Simulation summary

rhombohedral MgNi6Si4(01-12) surface [R-3m], spin-unpolarized; r2SCAN meta-GGA; work function: 4.37 eV
tetragonal ScZrSn(001) surface [P4/nmm]; r2SCAN meta-GGA; work function: 3.50 eV
orthorhombic NbCuSi(112) surface [Pnma]; r2SCAN meta-GGA; work function: 4.67 eV
cubic MgPt3(111) surface [Pm-3m]; r2SCAN meta-GGA; work function: 4.82 eV
orthorhombic Mg6Cu2In(110) surface [Immm]; r2SCAN meta-GGA; work function: 3.84 eV
orthorhombic Zr3N2(010) surface [Immm]; r2SCAN+rVV10; work function: 3.29 eV
cubic NbGe(201) surface [P213]; r2SCAN meta-GGA; work function: 4.23 eV
monoclinic La2Y3Pt4(001) surface [P21/c]; r2SCAN meta-GGA; work function: 2.90 eV
cubic Ti3InB(111) surface [Pm-3m]; r2SCAN meta-GGA; work function: 4.67 eV
La2MoN3 [Immm], (101) surface; r2SCAN meta-GGA; work function: 2.07 eV
YRhGe2 [Immm], (001) surface; r2SCAN meta-GGA; work function: 2.79 eV
half-Heusler TiNiSb(110) surface; r2SCAN meta-GGA; work function: 4.33 eV